DFT results

## ZnMgSe₂ (P-4m2), substitutional Cr impurity at the Zn site (CrZn), an ordered alloy
r2SCAN+rVV10 with HSE06 band edges results
remark: this method missed its lab check
lowest stable charge state: -1 e

## bixbyite La₂O₃, interstitial Pd atom (Pdᵢ)
DD-RSH-CAM results
remark: a further charge may be stable; a lower state may be missing; a charge may not be stable; this method missed its lab check
lowest stable charge state: -4 e